First-principles data

A Ga atom (bonded to 4 O; to 5 O without the defect; 2.73 Å from the defect) at interstitial H (charge +1; as a hydroxyl; nearest metals Ga at 2.5 Å, Ga at 2.5 Å, Ga at 2.7 Å, Ga at 3.3 Å and Ga at 3.5 Å) in a-InGaO (In:Ga = 1:2) was studied in r2SCAN (remark: not checked against measurements; a learned potential made the glass; without the cell's charged background, about 0.2 eV higher per unit of positive charge; with the core hole its sign may differ), where its initial-state Ga 1s core-level binding energy shift relative to the Ga average in the defect-free film equals 0.36 eV and its initial-state chemical shift of the Ga 1s XPS binding energy from the same atom's defect-free value equals 0.35 eV.
Within r2SCAN-D4/SMD//B3LYP-D4, the Si-C bond-breaking step in wet etching of low-k SiCOH (modeled by the Si(OH)3-CH3 cluster) by aqueous OH⁻ (3 added explicit waters, c(etchant) = 1 mol/L, along the associative path) (remark: this method missed its lab check) is found to have a reactant-complex free energy at 25 °C, referenced to the free reactants of -5.6 kJ mol⁻¹, a ΔG of TS1 for Si-O bond formation at 25 °C with respect to the separate reactants of 47.6 kJ mol⁻¹, a Gibbs energy of the addition intermediate at 25 °C measured from the isolated reactants of 38.0 kJ mol⁻¹, a relative free energy of TS2 at 25 °C (Si-C cleavage and H transfer, separated reactants taken as zero) of 122.9 kJ mol⁻¹ and a ΔG of the product complex vs. separated reactants (25 °C) of -104.9 kJ mol⁻¹.
the second transition state in the aqueous cleavage of the Si-Si bond of SiH2(OH)-SiH2OH (a cluster model of silicon) by water (3 further explicit waters, in pure water, associative path; at this point: Si-Si breaks) was studied in B3LYP-D4/C-PCM, where its Si–Si(leaving group) distance equals 3.036 Å and its abs(ν_imag) equals 122 cm-1.
Within r2SCAN+rVV10//rev-vdW-DF2, the reaction BOC(CF3)(CHC(CF3)(O))* → hfac* + B* on Rh(111) (hfac: hexafluoroacetylacetonate) (remark: not checked against measurements; the slab's lower magnetic state isn't used) is found to have a reaction energy relative to isolated adsorbed species, without coadsorbate interactions of 0.79 eV.
A surface Hf atom (bonded to 6 O, and to O of the adsorbate; 2.3 Å below the adsorbate-free surface's top heavy atom; one of 2 alike) beside intact adsorbed acetone on amorphous HfO2 with 6.7 OH groups/nm² (at a coverage of 0.84/nm²) was studied in r2SCAN ΔSCF on r2SCAN+rVV10 geometries (remark: its lab check passed, but had no case like this; one small patch, and a learned potential made the glass; a bond of the surface opens; less sure for a transition metal in a compound), where its ΔBE(Hf 4f7/2) vs. the substrate peak equals 0.39 eV, its initial-state Hf 4f7/2 chemical shift referenced to the substrate signal equals 0.22 eV and its final-state contribution to the Hf 4f7/2 core-level shift relative to the substrate peak equals 0.17 eV.
Within r2SCAN+rVV10, one He atom in regular-density glassy SiO2 (structure created by bond switching) (closest guest–host pair He···O at 2.47 Å, in one cell's bottleneck, bounded by a ring of 7 Si plus 7 O and centred 2.44 Å from the nearest atom of the glass without the guest) (remark: this method missed its lab check on average over such films; the glass is a bond-switching model) is found to have a permeation barrier (highest point on the lowest-barrier path through the glass, relative to the free gas) of 0.08 eV, a percolation barrier for diffusion through the glass, measured from the deepest site of 0.13 eV and a ZPE correction to the permeation barrier of 0.04 eV.
Within rev-vdW-DF2, CH3CH2CH2 adsorbed on Al/Ir-terminated IrAl(110) is found to have a nearest-neighbour C_ads–Ir_surf distance of 2.20 Å and a max. C-C bond length (adsorbate) of 1.53 Å.
Within optB88-vdW//rev-vdW-DF2, *SiH3F → *SiH2F + *H over Ir(111) (remark: the same calculation in rev-vdW-DF2 missed its lab check; it probably has a faster way to split; no saddle, as the path falls straight to the products; a reactant or product has no intact minimum; further bonds break past the saddle) is found to have a barrier along the proposed path, relative to the gas-phase reactant of -2.35 eV.
The reaction Ru(PhEt)(Et-chd) → Ru(PhEt)* + Et-chd* (Ru(PhEt)(Et-chd) = (1-ethyl-1,4-cyclohexadiene)(ethylbenzene)ruthenium) at a full inhibitor layer of 3-hexyne (bound by hexyne → C6H9* + ½ H2; 3.2 per nm²), less one molecule per cell, on clean (0001) facet of Ru (1.57 nm² surface unit cell, gas-phase pressure of 10 Pa) was studied in transition-state theory on rev-vdW-DF2//r2SCAN+rVV10 (remark: not checked against measurements; from a constrained structure, not a true saddle; the final products' energy is unknown; with estimated vibrations), where its log10 of the net rate per site in s⁻¹ at 150 °C, ignoring competing reactions equals -50.2, its log10 of the net rate per site in s⁻¹ at 250 °C, ignoring competing reactions equals -40.6 and its log10 of the net rate per site in s⁻¹ at 350 °C, ignoring competing reactions equals -34.1.
An In atom (with a share of the trapped electrons; neighbours O at 2.04, 2.17, 2.28 and 2.33 Å; nearest metal In at 2.77 Å; 4.16 Å from the defect) at interstitial H (charge -1; as a hydroxyl; nearest metals Ga at 2.5 Å, Zn at 2.7 Å, In at 2.8 Å, Ga at 3.4 Å and Zn at 3.6 Å) in amorphous phase of In-Ga-Zn-O with 1:1:4 cation stoichiometry was studied in HSE06 on r2SCAN geometries (remark: such values missed their lab check, which had only other elements; a learned potential made the glass; metals trap two of the electrons, and in HSE06 such forms are almost never as stable as charge +1; includes a lasting rearrangement of the glass), where its C_Q(¹¹⁵In) equals -326 MHz and its quadrupole asymmetry parameter η equals 0.19.
Within HSE06 (partly with r2SCAN force constants) + T-matrix and Boltzmann transport, interstitial B in zinc-blende GeSi (F-43m) (ordered model, charge +1, no free-carrier scattering, 1e20 defects/cm³, 300 K, relaxation-time approximation) (remark: the same calculation in r2SCAN missed its lab check on dopants that give free carriers; from a small supercell, whose images affect the defect strongly; the real, disordered material conducts heat much less well) is found to have a frequency at which the cumulative κL reaches 50% of its total of 1.7 THz and a mean free path below which phonons carry 50% of the heat of 1200 nm.
A nearest-neighbor F_i–Li_Ga pair in wurtzite GaN (ground-state configuration in each charge state) was studied in r2SCAN (remark: the pair may not be bound; not checked against measurements), where its lowest principal elastic dipole moment at charge -3 and EF = Ev (positive sign: defect expands the lattice) equals 10.5 eV, its intermediate principal value of the elastic dipole tensor (positive = expansive) for charge state -3, Fermi level at the VBM equals 11.6 eV and its largest eigenvalue of the defect force-dipole tensor at charge -3, with the Fermi level at the valence band edge (positive when the defect expands the lattice) equals 20.2 eV.